Computed values

- BeRbP [C2/m]: r2SCAN+rVV10 distance to the convex hull 0.0 meV per atom, cohesive energy 3.34 eV atom⁻¹, calculated density 2.87 g/cm³